DFT (PBEsol) predicts that Ni5Al3(100) in Pbam (12.4 Å slab) has a work function of 4.5 eV.
DFT (PBEsol) predicts that BaNiSnGe2(100) in I4mm (6.9 Å slab) has a work function of 3.6 eV.
BEEF-vdW gives Rh3Pt(100) in I4/mmm (7.6 Å slab) a work function of 5.5 eV.
HISS predicts that a (11-20) thin film of TiAuAl (thickness of about 11 Å, with substitution of the outermost Al by Ga) (remark: doubtful) has a work function of 4.5 eV.
DFT (PBEsol) predicts that NbIrB3(001) in Cmcm (6.3 Å slab) has a work function of 5.1 eV.
optPBE-vdW predicts that SnTe2(10-11) in P-3m1 (9.3 Å slab) has a work function of 5.0 eV.
DFT (PBEsol) gives the (101) surface of Ti5CrRh4 in P4/mmm (11.7 Å film) a work function of 3.9 eV.
BLYP predicts that Y4Pd2Ag(10-11) in R-3m (4.2 Å slab) has a work function of 1.4 eV.
HSE06 hybrid DFT gives a (100) film of TaGeSb (about 7 Å thick (on the ordered crystal's own axes), with Nb for the outermost Ta) a work function of 4.3 eV.
r2SCAN meta-GGA gives Co3PtPd(11-20) in R3m (7.9 Å slab) a work function of 4.6 eV.
r2SCAN meta-GGA gives the (100) surface of Mn3Si in Pmmn (4.1 Å film) (remark: doubtful) a work function of 4.6 eV.
DFT (PBEsol) predicts that bismuth replacing tin (site 1 of 2) in a sheet of Sn3Se4 (substituted fraction x = 1/12) has a work function of 5.1 eV.
DFT (PBEsol) predicts that the (10-11) surface of HfNi6Si6 in P6/mmm (7.4 Å film) has a work function of 4.9 eV.
r2SCAN+D3(BJ) gives a 2D form of ZrNiBi in Cmcm (2 monolayers) a work function of 4.2 eV.
BEEF-vdW predicts that Hf2RuRh(110) in Fm-3m (4.6 Å slab) has a work function of 4.2 eV.
r2SCAN+SOC gives Mg4AgGa5(110) in P4/mmm (4.2 Å slab) a work function of 3.7 eV.
r2SCAN meta-GGA gives V2GeO6(100) in C2/m (6.9 Å slab) a work function of 6.0 eV.
HSE12 predicts that a (101) thin film of Ag2Cu3 (thickness: approx. 8 Å) has a work function of 4.1 eV.
optB88-vdW gives the (001) surface of Au3In in Pmmn (10.3 Å film) a work function of 5.2 eV.
r2SCAN meta-GGA predicts that Ag3ZnAl6(10-10) in P-3m1 (5.1 Å slab) has a work function of 4.4 eV.
DFT (PBEsol) predicts that a (10-10) thin film of Zr3RhCo2Ga3 (approximately 12 Å thick, indexed in the ordered unit cell, with Ni on the outermost Co sites) has a work function of 4.1 eV.
Measurements on Cr2N (P-31m) find a work function of 3.45 eV (film, 298 K, ion-plasma coating on steel, glow-discharge cleaned, contact potential difference). DFT-LDA predicts that beta-Cr2N(10-10) in P-31m (12.3 Å slab) has a work function of 4.2 eV.
DFT-LDA predicts that a (110) film of SnAu (about 15 Å thick, with Bi for the outermost Sn) has a work function of 4.3 eV.
SOGGA predicts that InAu2SnBi(010) in C2/m (8.9 Å slab) has a work function of 4.2 eV.
r2SCAN+rVV10 gives MgV5Ru6(001) in Immm (18.9 Å slab) a work function of 4.9 eV.
optPBE-vdW predicts that FeCuO(110) in P4/nmm (8.0 Å slab) (remark: not the ground state) has a work function of 4.6 eV.
r2SCAN meta-GGA predicts that Sr2Ag6Sn(11-20) in P-3m1 (11.9 Å slab) has a work function of 3.7 eV.
DFT (PBEsol) gives LaRhIn(10-10) in P-62m (13.1 Å slab) a work function of 2.9 eV.
v2-sregTM gives the (10-10) surface of HfNiAl in P-62m (5.9 Å film) a work function of 4.0 eV.
WC predicts that IrSn2(311) in Fm-3m (7.7 Å slab) has a work function of 4.6 eV.
r2SCAN meta-GGA predicts that the (10-11) surface of Cr2Rh2C in R-3m (4.7 Å film) (remark: doubtful) has a work function of 4.6 eV.
HSE06 hybrid DFT predicts that Sc5NiAg4(110) in P4/mmm (4.6 Å slab) has a work function of 3.4 eV.